Crystal & Space group & System & Method & Remark & Result \\
\hline
In-Ga-Zn oxide (amorphous, 1:1:4 metal atomic ratio) & - & O atom (bonded to 4 Zn; 2.21 Å from the defect) at an O vacancy (charge +2; the missing O was bonded to 1 In and 2 Zn; nearest metals Zn at 1.9 Å, Zn at 2.2 Å, Zn at 2.6 Å, In at 3.0 Å and In at 3.4 Å) & r²SCAN & such values missed their lab check; a learned potential made the glass & NQCC C_Q for ¹⁷O 1.50 MHz; electric field gradient asymmetry parameter 0.27 \\
InGaZnO4 & P2/m & Al on Ga's site next to interstitial F, with its cations ordered, net spin 2 μB at charge +1 and 1 μB at charge 0 & HSE & the same atoms are lower as another defect; from an extrapolated curve; such values missed their lab check & Franck–Condon relaxation energy in charge state +1 after a vertical transition from charge state 0 1.18 eV; S$_{HR}$ in charge state +1, from the geometry of charge state 0 43 \\
the aqueous cleavage of the Si-O bond of Si(OSiH3)F2-OSiH3 (a cluster model of SiO2) by water & - & 6 further explicit waters, in pure water, associative path & B3LYP-D4/C-PCM & this method missed its lab check & ΔG(lower → upper point) at T = 25 °C using the barrier-determining pair from ωB97M-V 45.6 kJ/mol \\
Pt on Ti's site in amorphous Ti35Al15N50 & - & mean over sites & r²SCAN & a learned potential made the glass & atoms-in-molecules (AIM) charge on Pt -0.39 e; V$_{Bader}$(Pt) 22.1 Å3; atomic magnetic moment of Pt 0 μB; nearest-neighbor distance of Pt 2.05 Å \\
In-Ga-Zn oxide (amorphous, 10:1:1 metal atomic ratio) & - & metal atom (of those within 4 Å) whose 1s level changes most at an O vacancy (charge +2) & LAK on r²SCAN geometries & such values missed their lab check, which had only other elements; a learned potential made the glass; some sites aren't minima in HSE06; some sites include a lasting rearrangement of the glass & ¹¹⁵In NMR quadrupolar coupling magnitude abs(C_Q), averaged over 26 In sites 268 MHz; lower end of the range of ¹¹⁵In C_Q magnitudes at 26 indium sites 61 MHz; max. absolute ¹¹⁵In QCC (C_Q, 26 In sites) 541 MHz; 1σ spread in the magnitude of C_Q(¹¹⁵In) across 26 In sites 112 MHz; mean absolute nuclear quadrupole coupling constant C_Q of indium-115 across the 5 sites with 4 bonded oxygen neighbours 385 MHz; mean absolute nuclear quadrupole coupling constant C_Q of indium-115 across the 19 sites with 5 bonded oxygen neighbours 251 MHz \\
supported Pd_5 cluster on θ-TaN(0001) terminated by a complete NH layer at the next N positions & - & lowest form found, unreacted with the surface & r²SCAN+rVV10 & this method missed its lab check; the program warned about an electronic state; the slab's magnetism may be an artefact; this method wrongly makes the bulk metal magnetic; an idealized termination & energy per atom relative to the bulk metal 1.97 eV \\
parallel bilayer of MoGe2N4 in AbBcBbA AbBcBbA stacking & - & sites lettered from the bottom, anions in capitals & optB86b-vdW & not checked against measurements & energy referenced to the AbBcBbA BcCaCcB stacking configuration 69.47 meV per unit cell; vdW gap d$_{vdW}$ (atomic plane to atomic plane) 3.431 Å \\
reaction Al(N(CH3)2)2(acac)* → Al(N(CH3)2)(acac)* + N(CH3)2* on Al/Cu-terminated η2-CuAl(001) (axes b < c < a) & - & acac: acetylacetonate & optB88-vdW//rev-vdW-DF2 & this method puts whole depositions too far uphill & Δ$_{r}$E for separately adsorbed species -0.08 eV \\
O on As's site near the interface of Al2O3 on As-terminated In0.5Ga0.5As(001) & - & 7.3 Å into the In0.5Ga0.5As from interface 1, the upper As-terminated (001) face of In0.5Ga0.5As against Al2O3, at a site bonded to 2 Ga + 2 In & HISS & one site in one model; a metastable level in HSE06; the same calculation in HSE06 missed its lab check & ε(0/-1) − E$_{VBM}$, In$_{0.5}$Ga$_{0.5}$As 0.59 eV \\
near-interface Si dangling bond backed by three Si, HfSiO$_{4}$ on Si(001) & - & 0.5 Å into the Si from interface 2, the lower (001) face of Si against HfSiO4, total charge 0, reaction: Si-Cl + H2O → Si-OH + HCl & RPBE & one path at one site in one model; not checked against measurements & energy difference between final and initial states, E$_{f}$ − E$_{i}$ 1.18 eV \\
3C-SiC & F-43m & Au on C's site, charge +1, no free-carrier scattering, 1e20 defects/cm³ & r²SCAN + T-matrix and Boltzmann transport & this method missed its lab check on dopants that give free carriers; the defect's scattering is probably a little low; rough, as its electronic state depends on the k-points & lattice thermal conductivity (T = 300 K, boundary mean free path Λ$_{b}$ = 20 nm) 28.1 W m-1 K-1; lattice thermal conductivity (T = 300 K, boundary mean free path Λ$_{b}$ = 100 nm) 57.6 W m-1 K-1; lattice thermal conductivity (T = 300 K, boundary mean free path Λ$_{b}$ = 1000 nm) 85.7 W m-1 K-1 \\
amorphous indium gallium oxide with an atomic In:Ga ratio of 1:2 & - & In atom (bonded to 6 O; to 5 O without the defect; 2.67 Å from the defect) at an O vacancy (charge 0; the missing O was bonded to 2 In and 1 Ga; nearest metals Ga at 1.6 Å, In at 1.7 Å, In at 2.7 Å, In at 2.9 Å and Ga at 3.4 Å) & LAK on r²SCAN geometries & such values missed their lab check, which had only other elements; a learned potential made the glass & ¹¹⁵In quadrupolar coupling constant C_Q -313 MHz \\
Si(100)-2×1 fully covered by Br-Si-Si-Br dimers & - & one impact of a neutral 25 eV Cl atom, incident along the normal, on a line that passes 0.93 Å from Br 2.1 Å above the top and 0.70 Å from Si at the top, slab at 0 K, at the moment of the greatest force on the projectile & PBEsol on r²SCAN geometries & not checked against measurements; one trajectory, not a mean & E$_{pot}$ − E$_{pot}$(slab at rest, projectile at ∞) 10.01 eV \\
individual platinum adatom on the surface of monolayer 1T-PtSe$_{2}$ & - & - & transition-state theory on rev-vdW-DF2 with r²SCAN+rVV10's prefactor & the same calculation in r2SCAN+rVV10 missed its lab check on barriers & hopping rate per path in the easiest direction at 25 °C 4.6e+10 s⁻¹ \\
Si(001)–SiO$_{2}$ interface & - & Si atom (bonded to 1 H at 1.49 Å and 3 Si at 2.31 to 2.53 Å; 3.9 Å from the defect's centre; 0.9 Å into the Si from the interface) at a regular Si-Si bond with added H (charge -1; 0.3 Å into the amorphous SiO2 from the interface) in a stack & PBEsol ΔSCF on HSE06 geometries & atoms' shifts narrowly missed their lab check; one small model of the interface; the passivant doesn't stay bonded at the defect; the frozen core made Si's shifts 12% too large in test molecules & Si 2p binding energy shift with respect to the same atom without the defect -1.00 eV; Si 2p chemical shift due to initial-state effects, relative to the same atom in the defect-free system -0.93 eV; Si 2p ΔBE, final-state part (with defect minus without, same atom) -0.07 eV \\
amorphous indium gallium oxide with an atomic In:Ga ratio of 2:1 & - & O atom (bonded to 3 In and 1 Ga; 2.69 Å from the defect) at an O vacancy (charge +2; the missing O was bonded to 2 In and 2 Ga; nearest metals Ga at 2.3 Å, Ga at 2.3 Å, In at 2.4 Å, In at 2.4 Å and In at 3.6 Å) & HSE06 on r²SCAN geometries & such values missed their lab check; a learned potential made the glass & NQCC C_Q for ¹⁷O 2.74 MHz \\
Ti$_{2}$CN & I4$_{1}$/amd, #141 & Fe–vacancy pair moving on the Ti sublattice, an ordered alloy & PBEsol on r²SCAN geometries & not checked against measurements & binding energy of the solute–vacancy pair (positive values mean binding) 0.18 eV \\
bilayer of H-WSTe (S-W-Te from the bottom) on H-WSTe (Te-W-S from the bottom) in AbA BcB stacking & - & sites lettered from the bottom, anions in capitals & optB86b-vdW & not checked against measurements; sensitive to the choice of valence shells & vdW gap d$_{vdW}$ (atomic plane to atomic plane) 2.966 Å \\
B monomer on W(110) & - & - & r²SCAN+rVV10 & - & adatom–W bond length (shortest) at the most stable site 2.09 Å; adatom height at the lowest-energy site, relative to the outermost atom of the clean surface 1.23 Å; QTAIM (Bader) charge at the minimum-energy site -0.81 e; adatom local spin magnetic moment, magnitude, by Hirshfeld analysis at the energetically most favourable site 0.00 μB \\
zircon-type hafnium silicate & - & Hf-site Ti (Ti$_{Hf}$), net spin 1 μB at charge +1 and 0 μB at charge 0 & HSE & from an extrapolated curve; such values missed their lab check & Franck–Condon relaxation energy in charge state +1 after a vertical transition from charge state 0 1.14 eV; S$_{HR}$ in charge state +1, from the geometry of charge state 0 31 \\
the gas-phase dissociative ionization e⁻ + Ru(vtms)(CO)4 → Ru(vtms)(CO)3 + CO⁺ + 2 e⁻ & - & vtms: vinyltrimethylsilane & B2GP-PLYP-D3(BJ)//ωB97X-D3(BJ) & not checked against measurements & 0 K thermochemical threshold energy 15.38 eV \\
AlAs (F-43m) with 6.25% of the Al atoms replaced by Be (1.4×10²¹ cm⁻³) & - & periodic array of neutral dopants, at the undoped r2SCAN lattice, no spin-orbit coupling & HSE06 on r²SCAN geometries & not checked against measurements & band velocity renormalization v/v$_{undoped}$ at the Fermi surface (corrected for Brillouin-zone folding) 1.02; band-unfolding weight on the Fermi surface 95 %; site-projected band weight on Be (Fermi surface) 2.2 %; site-projected band weight at the Fermi surface (replaced atom, before doping) 1.1 % \\
Mo (molybdenum) & Im-3m, #229 & adsorbed P* on the (110) facet, unreconstructed, with the step along [1-11], on the vicinal (5 4 -1) surface with terraces 11.5 Å wide, one P per 8.1 Å of step, with P in the terrace's middle, bonded to 4 Mo of the terrace & GGA-PBEsol & converged only to about 0.04 eV & change in work function (Φ − Φ$_{clean}$) 0.11 eV \\
(0001) face of beta-Si$_{3}$N$_{4}$ carrying 6.0 NH$_{2}$ sites and 6.0 NH sites per nm² & - & band of the antisymmetric B-H stretch of BH2 bonded to B and N (2 modes per cell) at the reacting site after the step N-H* + B2H6 → N-B2H5* + H2, 1.5 nm² cell & r²SCAN+rVV10 & the product may have lower forms & mean bond length ⟨r⟩ of the stretching bonds 1.199 Å; longitudinal Cartesian force constant between the bonded atoms 20.3 eV/Å² \\
In-Ga-Zn oxide (amorphous, 3:1:1 metal atomic ratio) & - & O atom (bonded to 2 In and 1 Ga; 2.94 Å from the defect) at an O vacancy holding one H (charge -1; as H on metal; the missing O was bonded to 3 In and 1 Ga; nearest metals Ga at 1.6 Å, In at 1.8 Å, In at 2.3 Å, In at 2.7 Å and In at 3.4 Å) & r²SCAN & not checked against measurements; a learned potential made the glass; metals trap two of the electrons, and in HSE06 such forms are almost never as stable as charge +1; without the cell's charged background, about 0.2 eV higher per unit of positive charge; with the core hole its sign may differ & initial-state O 1s core-level binding energy shift relative to the O average in the defect-free film -0.20 eV; initial-state contribution to the O 1s binding energy shift, referenced to the same atom with no defect present -0.11 eV \\
interstitial Zn in amorphous Ti$_{35}$Al$_{15}$N$_{50}$ & - & relaxed from the largest voids, mean over sites & r²SCAN & a learned potential made the glass & Bader charge of Zn at the saddle point of the lowest-barrier hop 0.36 e; V$_{Bader}$(Zn) at the lowest-barrier saddle point 13.8 Å3; magnetic moment of Zn at the saddle point of the lowest-barrier hop 0 μB; NN distance of Zn (saddle point, lowest-barrier hop) 2.03 Å \\
GaN (gallium nitride) & - & defect pair of an interstitial H atom and Ga-site Sn (H$_{i}$–Sn$_{Ga}$), in its lowest form at each charge & HSE & the pair may not be bound; not checked against measurements & change in defect formation energy at -1.5% volumetric strain under hydrostatic deformation, charge state +2, Fermi level at the VBM 210 meV; change in defect formation energy at +1.5% volumetric strain under hydrostatic deformation, charge state +2, Fermi level at the VBM -205 meV; E$_{form}$(ε$_{biax}$ = -2%) − E$_{form}$(ε$_{biax}$ = 0), (001) plane, q = +2, E$_{F}$ = E$_{V}$ 532 meV; E$_{form}$(ε$_{biax}$ = +2%) − E$_{form}$(ε$_{biax}$ = 0), (001) plane, q = +2, E$_{F}$ = E$_{V}$ -255 meV; formation energy at -1% strain under [100] uniaxial stress relative to the unstrained crystal, charge state +2, energetically most favourable orientation, Fermi level at the valence band maximum 142 meV; formation energy at +1% strain under [100] uniaxial stress relative to the unstrained crystal, charge state +2, energetically most favourable orientation, Fermi level at the valence band maximum -47 meV \\
monoclinic zirconia & P2$_{1}$/c, #14 & Zr-site Au (Au$_{Zr}$), charge -2, spin 1/2, about C1 symmetry, nucleus: Au with 4 O at 2.06 to 2.22 Å, part of the defect and with the most spin & DD-PBE0 on HSE06 geometries & transition-metal guests' couplings missed their lab check; the orbital term is left out, and may be large & A$_{iso}$(¹⁹⁷Au) -187 MHz; axial hyperfine constant b of the ¹⁹⁷Au nucleus (where A∥ = a + 2b) -25.1 MHz \\
alpha-alumina & R-3c, #167 & interstitial Ta atom (Ta$_{i}$), net spin 2 μB at charge -1 and 1 μB at charge -2, in a metastable form at charge -2 & r²SCAN & one charge is never the lowest (negative U); the spin is unsure; such values missed their lab check & 0 K emission peak width (FWHM) for capture of a VBM hole by the -2 charge state 0.65 eV \\
an O vacancy near the interface of Al2O3 on GaN(0001) & - & 1.7 Å into the amorphous Al2O3 from interface 2, the N face, (000-1), of GaN against Al2O3, total charge +1, reaction: H in the O vacancy → the vacancy + H on a nearby anion & HISS & one path at one site in one model; an end point may not be fully relaxed; the path dips below its end; not checked against measurements & energy difference between final and initial states, E$_{f}$ − E$_{i}$ 2.79 eV \\
Si$_{2}$N$_{2}$O (disilicon dinitride oxide) & Cmc2$_{1}$, #36 & Si-site Ge (Ge$_{Si}$), net spin 0 μB at charge 0 and 1 μB at charge -1 & r²SCAN & one charge is never the lowest (negative U) & offset ΔQ of the potential energy curve minima for charge states 0 and -1 3.82 amu^½ Å; largest atomic displacement between the 0 and -1 charge states 0.58 Å \\
gaseous AlC9H23N2, the monomer of Al2(tBu)4(CH5N2)2 (CH5N2 has SMILES CN[NH-]) & - & from the crystal with space group P21/c, 4 formula units per primitive cell, hypothetical packing copied from the Ga analogue & rev-vdW-DF2 & - & dipole moment 2.94 D \\